Computed values

We ran GGA-PBE on Ta5NbW6 [Cm] and found that its density of states N(E) averaged over approximately EF ± 0.4 eV is 0.696 states/eV per atom and its enthalpy of mixing ΔH_mix from the Amm2 end members NbW and TaW is -4.840 meV/atom.